Simulation summary

InB3As2Sb2 (space group C2, #5)
functional: DFT-r2SCAN
volume: 19.1 Å³/atom

trimagnesium dinitride (space group R-3c, #167), -0.5% uniaxial strain along [0001]
functional: DFT-r2SCAN
mean transverse normal strain: 0.093 %